Calculations on GaBeRbBr₄ [P2₁/m] with r2SCAN+rVV10 yield an electric field gradient Vzz at Rb of 1.68 ×10²¹ V/m², an EFG asymmetry parameter η at the Rb site of 0.55, a Rb quadrupolar coupling constant CQ (absolute value) of 5.41 MHz, a highest Rb NQR frequency of 2.84 MHz, an electric field gradient Vzz at Be of 0.072 ×10²¹ V/m² and an EFG asymmetry parameter η at the Be site of 0.81.
Calculations on InHfSc [I4mm] with r2SCAN yield an electric field gradient Vzz at Sc of 0.85 ×10²¹ V/m², an EFG asymmetry parameter η at the Sc site of 0.00, a Sc quadrupolar coupling constant CQ (absolute value) of 4.53 MHz, a highest Sc NQR frequency of 0.970 MHz, an electric field gradient Vzz at Hf of 14.9 ×10²¹ V/m² and an EFG asymmetry parameter η at the Hf site of 0.00.
With r2SCAN, we obtain for YBa₃B₉O₁₈ [P6₃/m] an electric field gradient Vzz at Y of -6.05 ×10²¹ V/m² and an EFG asymmetry parameter η at the Y site of 0.00.
Calculations on Na2TlPaTe4 [P2/m] with r2SCAN+rVV10 yield an electric field gradient Vzz at Tl of 2.52 ×10²¹ V/m² and an EFG asymmetry parameter η at the Tl site of 0.90.
With r2SCAN, we obtain for Ti₄CN₃ [Pm-3m] an electric field gradient Vzz at C of 0.00 ×10²¹ V/m², an electric field gradient Vzz at N of 0.05 ×10²¹ V/m², an EFG asymmetry parameter η at the N site of 0.00, a N quadrupolar coupling constant CQ (absolute value) of 0.022 MHz and a highest N NQR frequency of 0.017 MHz.
With r2SCAN, we obtain for VSc₃O₇ [C222₁] an electric field gradient Vzz at V of 3.03 ×10²¹ V/m², an EFG asymmetry parameter η at the V site of 0.84, a V quadrupolar coupling constant CQ (absolute value) of 3.81 MHz and a highest V NQR frequency of 0.755 MHz.
With r2SCAN, we obtain for AlAgTi₂ [P4/mmm] an electric field gradient Vzz at Al of -2.30 ×10²¹ V/m², an EFG asymmetry parameter η at the Al site of 0.00, an Al quadrupolar coupling constant CQ (absolute value) of 8.16 MHz and a highest Al NQR frequency of 2.45 MHz.
Calculations on Y8C3NS4 [R-3m] with r2SCAN yield an electric field gradient Vzz at C of 0.32 ×10²¹ V/m², an EFG asymmetry parameter η at the C site of 0.52, an electric field gradient Vzz at N of 0.34 ×10²¹ V/m², an EFG asymmetry parameter η at the N site of 0.00, a N quadrupolar coupling constant CQ (absolute value) of 0.169 MHz and a highest N NQR frequency of 0.126 MHz.
Calculations on C₆H₅AgN₂O₂S [P2₁/c] with r2SCAN+rVV10 yield an electric field gradient Vzz at Ag of 15.1 ×10²¹ V/m², an EFG asymmetry parameter η at the Ag site of 0.43, an electric field gradient Vzz at S of -18.2 ×10²¹ V/m², an EFG asymmetry parameter η at the S site of 0.90, a S quadrupolar coupling constant CQ (absolute value) of 30.5 MHz and a highest S NQR frequency of 17.2 MHz.
With r2SCAN, we obtain for SrLaIn6 [Pmm2] an electric field gradient Vzz at Sr of 1.32 ×10²¹ V/m², an EFG asymmetry parameter η at the Sr site of 0.04, a Sr quadrupolar coupling constant CQ (absolute value) of 9.75 MHz, a highest Sr NQR frequency of 1.62 MHz, an electric field gradient Vzz at La of -1.74 ×10²¹ V/m² and an EFG asymmetry parameter η at the La site of 0.05.
With r2SCAN, we obtain for La3Ni2Si2 [Immm] an electric field gradient Vzz at Ni of -5.48 ×10²¹ V/m², an EFG asymmetry parameter η at the Ni site of 0.43, a Ni quadrupolar coupling constant CQ (absolute value) of 21.5 MHz, a highest Ni NQR frequency of 11.1 MHz, an electric field gradient Vzz at Si of -0.90 ×10²¹ V/m² and an EFG asymmetry parameter η at the Si site of 0.86.
With r2SCAN, we obtain for Al4GeS4 [Pa-3] an electric field gradient Vzz at Ge of -1.25 ×10²¹ V/m², an EFG asymmetry parameter η at the Ge site of 0.00, a Ge quadrupolar coupling constant CQ (absolute value) of 5.92 MHz and a highest Ge NQR frequency of 0.986 MHz.